Simulation summary

SiPI (P3m1) by DFT (LDA) (remark: doubtful: it includes the strain energy of another functional's geometry) => ΔHf -0.21 eV atom⁻¹
rhombohedral ZrHfCN (R3m, #160) by SevenNet-l3i5 (machine-learned potential) => ΔHf -1.40 eV atom⁻¹
triclinic PtPdSe2S2 (P-1, #2) by DFT (LDA) (remark: doubtful: it includes the strain energy of another functional's geometry) => ΔHf -0.31 eV atom⁻¹
tetragonal NbMoO5 (I4mm, #107) by DFT-r2SCAN => ΔHf -2.34 eV atom⁻¹
wurtzite SnC (P63mc) by DFT-r2SCAN (remark: doubtful: it includes the strain energy of another functional's geometry) => ΔHf 0.68 eV atom⁻¹
rhombohedral GaAlAsSb (R3m, #160) by PBE+D3(BJ) => ΔHf -0.21 eV atom⁻¹
orthorhombic Al3SbAs2 (Imm2, #44) by LAK (remark: doubtful: it includes the strain energy of another functional's geometry) => ΔHf -0.44 eV atom⁻¹
rhombohedral ordered Mg0.5Cd0.5S (R3m, #160) by WC => ΔHf -1.04 eV atom⁻¹
ScBN2 (Cm) by MACE-MPA-0 (machine-learned potential) (remark: doubtful: it includes the strain energy of another functional's geometry) => ΔHf -0.73 eV atom⁻¹
TiSn2S5Se (P3m1) by MACE-MPA-0+D3(BJ) (machine-learned potential) => ΔHf -0.77 eV atom⁻¹
tetragonal RuIr2Si6 (I4/mmm, #139) by RPBE => ΔHf -0.40 eV atom⁻¹
TiReS3Te (P3m1) by DFT-PBE (remark: doubtful: it includes the strain energy of another functional's geometry) => ΔHf -0.54 eV atom⁻¹
trigonal SnSi5C4Ge2 (P3m1, #156) by DFT-PBE => ΔHf 0.39 eV atom⁻¹
monoclinic ordered Sc0.5In0.5N (C2/m, #12) by PET-OMAD-S (machine-learned potential) => ΔHf -0.94 eV atom⁻¹
tetragonal TaSi5Ge6 (P-4m2, #115) by DFT-PBE (remark: doubtful: it includes the strain energy of another functional's geometry) => ΔHf 0.28 eV atom⁻¹
Ga4Sb3As (P-43m) by DFT-r2SCAN => ΔHf -0.26 eV atom⁻¹